* monoclinic HfO2 (space group P21/c), F on O's site next to N on O's site, charge -1, spin 1/2, on the O site with 4 Hf at a mean 2.20 Å and the O site with 3 Hf at a mean 2.08 Å, about C1 symmetry, nucleus: F with 3 Hf at 2.17 to 2.29 Å, part of the defect, 2.17 Å from the atom with the most spin: hybrid DFT (HSE06) (remark: in a test radical the isotropic part was over 25% off the all-electron value) ¹⁹F isotropic hyperfine interaction A$_{iso}$ 16.0 MHz, b(¹⁹F) in A∥ = a + 2b 6.23 MHz
* alpha-quartz silica, Mg$_{\mathrm{Si}}$-F$_{\mathrm{i}}$ associate, charge -2, spin 1/2, about C1 symmetry, nucleus: F with 1 Si at 1.77 Å and 1 Mg at 2.09 Å, part of the defect, 2.09 Å from the atom with the most spin: r2SCAN on HSE06 geometries (remark: in a test radical the isotropic part was over 25% off the all-electron value) ¹⁹F isotropic hyperfine interaction A$_{iso}$ 227 MHz, b(¹⁹F) in A∥ = a + 2b 244 MHz
* bixbyite In2O3 (space group Ia-3), F on O's site next to Mg on In's site, charge +1, spin 1/2, on the In site with 6 O at a mean 2.18 Å, about C1 symmetry, nucleus: F with 1 Mg at 2.14 Å and 3 In at 2.23 to 2.42 Å, part of the defect, 3.02 Å from the atom with the most spin: r2SCAN on HSE06 geometries (remark: in a test radical the isotropic part was over 25% off the all-electron value) ¹⁹F isotropic hyperfine interaction A$_{iso}$ -5.30 MHz, b(¹⁹F) in A∥ = a + 2b 4.25 MHz
* silicon (Si), As$_{\mathrm{Si}}$-F$_{\mathrm{i}}$ associate, charge +1, spin 1/2, about Cs symmetry, nucleus: F with 2 Si at 1.73 to 1.84 Å, part of the defect, 1.84 Å from the atom with the most spin: PBEsol on HSE06 geometries (remark: this charge is never the stable one; probably depends on the cell's size; rough, as it's sensitive to the k-mesh; in a test radical the isotropic part was over 25% off the all-electron value) ¹⁹F isotropic hyperfine interaction A$_{iso}$ 146 MHz, b(¹⁹F) in A∥ = a + 2b 5.75 MHz
* 4H-silicon carbide, F$_{\mathrm{C}}$-V$_{\mathrm{C}}$ associate, 4H polytype, charge 0, spin 1/2, on the quasi-cubic site of C and the quasi-cubic site of C, about C1 symmetry, nucleus: F with 2 Si at 1.80 to 1.86 Å, part of the defect, 2.57 Å from the atom with the most spin: hybrid DFT (HSE06) (remark: in a test radical the isotropic part was over 25% off the all-electron value) ¹⁹F isotropic hyperfine interaction A$_{iso}$ 1259 MHz, b(¹⁹F) in A∥ = a + 2b 49.0 MHz
* zinc oxide (ZnO), Cu$_{\mathrm{Zn}}$-F$_{\mathrm{O}}$ associate, charge +1, spin 1/2, about Cs symmetry, nucleus: F with 3 Zn at 2.10 to 2.12 Å, part of the defect, 2.48 Å from the atom with the most spin: PBEsol on HSE06 geometries (remark: in a test radical the isotropic part was over 25% off the all-electron value) ¹⁹F isotropic hyperfine interaction A$_{iso}$ -17.0 MHz, b(¹⁹F) in A∥ = a + 2b 2.76 MHz
* β-gallium(III) oxide, F$_{\mathrm{O}}$-V$_{\mathrm{Ga}}$ associate, charge 0, spin 1, on the Ga site with 4 O at a mean 1.84 Å and the O site with 3 Ga at a mean 1.91 Å, about C1 symmetry, nucleus: F with 2 Ga at 1.95 to 1.97 Å, part of the defect, 6.33 Å from the atom with the most spin: DD-PBE0 on HSE06 geometries ¹⁹F isotropic hyperfine interaction A$_{iso}$ -0.08 MHz, b(¹⁹F) in A∥ = a + 2b 1.21 MHz, atomic spin population (Voronoi partitioning) 0.001 electrons
* gallium nitride (GaN), F$_{\mathrm{i}}$-F$_{\mathrm{i}}$ associate, charge -1, spin 1/2, about Cs symmetry, nucleus: F with 1 Ga at 1.92 Å, part of the defect, 2.28 Å from the atom with the most spin, mean of 2 alike: hybrid DFT (HSE06) (remark: in a test radical the isotropic part was over 25% off the all-electron value) ¹⁹F isotropic hyperfine interaction A$_{iso}$ 144 MHz, b(¹⁹F) in A∥ = a + 2b 70.1 MHz